DFT results

crystal & symmetry & system & method & CBM effective mass [m0] & measured \\
\hline
monoclinic Cu$_2$SiS$_3$ & - & - & HSE & 0.28 & - \\
Mg2 Sn1 Te4 & No. 121 & - & optPBE-vdW & 0.54 & - \\
C2H6S2 & P212121 & - & HISS & 1.46 & - \\
wurtzite BP & P63mc & +4.5% shear strain between [1-100] and [11-20] & LDA & 0.32 & unstrained BP (zincblende, F-43m): electron mass 0.67 m_e (300 K) \\
CH$_3$F$_2$NOS & No. 2 & at 2 GPa & r²SCAN+D3(BJ) & 1.09 & - \\
C1 F1 N1 & No. 44 & - & HSE03 & 0.77 & - \\
methyl cyanide & No. 14 & at 6 GPa & rVV10 & 1.35 & - \\
chalcopyrite lithium selenogallate & - & - & vdW-DF-C09 & 0.23 & - \\
C2H4P4 & Cc & - & rVV10 & 0.88 & - \\
γ-gallium(II) selenide & - & +1.5% uniaxial deformation along [11$\bar{2}$0] & rev-vdW-DF2 & 0.09 & unstrained GaSe (hexagonal, P63/mmc): electron mass 0.5 m_e (in the basal plane) \\
Pb1 Se2 Te1 Zn2 & No. 156 & - & r²SCAN & 0.71 & - \\
RbO4Cl & P42/nmc & - & LDA & 0.57 & - \\